According to GGA-PBEsol, the (100) facet of Sr2NiH5 (space group I4mm) (5.2 Å thin film) has an E_vac − EF of 2.13 eV.

At the r²SCAN level, the (11-20) surface of Sc4SnBiN2 (space group P-6m2) (6.6 Å film) shows an E_vac − EF of 3.37 eV.

At the DFT-LDA level, the (110) facet of B1 neptunium monoselenide (10.1 Å thin film) shows an E_vac − EF of 3.15 eV.

According to TASK, I substituting for Te (site 3 of 5) in a sheet of In2Ga4Te5Se (1 in 15) (remark: doubtful) has an E_vac − EF of 3.14 eV.

At the r²SCAN level, a film with its surfaces parallel to the (10-10) planes of CaMgAu2 (≈9-Å-thick layer with the outermost Au substituted by Pd, indices in the ordered crystal's lattice basis) shows an E_vac − EF of 3.20 eV.

According to HSE, the (100) facet of La3Fe2N3P2 (space group I4/mmm) (7.5 Å thin film) has an E_vac − EF of 2.72 eV.

At the HSEsol level, the (001) surface of Pt2Ni (space group I4/mmm) (11.0 Å film) shows an E_vac − EF of 5.71 eV.

According to r²SCAN, the (010) facet of ScTeSe (space group Cmcm) (21.7 Å thin film) has an E_vac − EF of 6.42 eV.

According to DFT-LDA, the (11-20) facet of LaYGa2Al2 (space group P-3m1) (8.6 Å thin film) has an E_vac − EF of 4.10 eV.

At the r²SCAN level, the (001) facet of Hf3NiGe2 (space group Pnma) (10.2 Å thin film) shows an E_vac − EF of 4.24 eV.

At the vdW-DF3-opt1 level, the (10-10) facet of AuNiBi2 (space group P-3m1) (15.0 Å thin film) shows an E_vac − EF of 4.33 eV.

According to HSE, a film with its surfaces parallel to the (110) planes of MgSc3Pd2 (about 12 Å thick, with cadmium in place of the outermost magnesium) has an E_vac − EF of 3.51 eV.

At the GGA-PBEsol level, a (110) film of MnFe2PdNi2 (about 7 Å thick (on the ordered crystal's own axes)) shows an E_vac − EF of 4.61 eV.

At the optB88-vdW level, the (110) facet of Cr5Ir (space group P4/mmm) (4.0 Å thin film) (remark: doubtful) shows an E_vac − EF of 4.75 eV.

According to HISS, the (010) facet of Co3PdNi6 (space group P21/m) (7.0 Å thin film) (remark: doubtful) has an E_vac − EF of 4.16 eV.

At the GGA-PBEsol level, the (111) surface of Ca6Mg2O (space group Fm-3m) (11.7 Å film) shows an E_vac − EF of 3.38 eV.

According to HSE, the (010) facet of Sc2ZrCoCu2Al3 (space group Amm2) (5.7 Å thin film) has an E_vac − EF of 3.12 eV.

At the GGA-PBEsol level, the (001) facet of RhCo (space group P2/m) (18.9 Å thin film) shows an E_vac − EF of 5.12 eV.

At the r²SCAN level, the (010) facet of Mg2HfZr3N6 (space group C2/m) (9.5 Å thin film) shows an E_vac − EF of 2.88 eV.

At the r²SCAN+SOC level, the (001) facet of Hf5C4N (space group I4/m) (4.6 Å thin film) shows an E_vac − EF of 2.70 eV.

According to r²SCAN+SOC, the (010) surface of Y6GeTe3Se2 (space group C2/m) (6.2 Å film) has an E_vac − EF of 2.70 eV.

At the GGA-PBEsol level, the (11-20) facet of Hf4ZnAlN2 (space group P-6m2) (6.4 Å thin film) shows an E_vac − EF of 3.26 eV.

According to HSE, the (100) facet of BaAg2InSe4 (space group I-42m) (10.8 Å thin film) has an E_vac − EF of 6.00 eV.

At the HSE level, the (001) facet of ZrPdSn (space group Pnma) (11.8 Å thin film) shows an E_vac − EF of 4.71 eV.

According to GGA-PBEsol, the (101) surface of Rh3Ni4 (space group I4/mmm) (7.8 Å film) has an E_vac − EF of 4.72 eV.

At the MS-B86bl level, a (100) film of Mg4PdAl (about 10 Å thick, with Ag for the outermost Mg) shows an E_vac − EF of 4.22 eV.

At the HSE level, the (100) facet of Sr2Ca2Mg (space group I4/mmm) (6.2 Å thin film) shows an E_vac − EF of 2.92 eV.

At the HSE level, the (10-10) surface of Co3Ni3Cu (space group P63/m) (11.3 Å film) (remark: doubtful: the cells may be in different spin or electronic states, so their differences needn't come from the stated change) shows an E_vac − EF of 4.36 eV.

According to r²SCAN, the (100) facet of Sc2RuZn4 (space group P4/nmm) (13.4 Å thin film) has an E_vac − EF of 4.08 eV.

According to r²SCAN+SOC, the (11-20) facet of ruthenium (Ru) (space group R-3m) (4.0 Å thin film) has an E_vac − EF of 4.34 eV. Experimentally, Ru (hexagonal close packed, P63/mmc) has a work function of 4.71 eV.

At the MS-PBEl level, a film with its surfaces parallel to the (100) planes of HfRhSi (thickness t ≈ 13 Å) shows an E_vac − EF of 2.90 eV.

At the GGA-PBEsol level, the (100) facet of NbRuNiAl (space group I-4m2) (4.0 Å thin film) shows an E_vac − EF of 4.08 eV.